Calculated properties

Crystal & Symmetry & System & Functional & Result \\
\hline
Cd$_{2}$Si$_{2}$SbPAs$_{2}$ & C2, no. 5 & - & vdW-DF-C09 & electron effective mass 0.06 m_e \\
Y7Pd2Se2 & Imm2 & (010) surface, 22.7 Å film & optB88-vdW & E$_{vac}$ − E$_{F}$ 3.00 eV \\